Q: What does rVV10 give for InSe (space group I4/mmm)?
A: The volume is 26.4 Å³ per atom.

Task: estimate the DFT (LDA) result for 2H-WTe2 (space group P63/mmc) (-0.8% uniaxial strain along [0001]).
Answer: lowest optical phonon at the zone centre (negative if imaginary) 27.36 cm⁻¹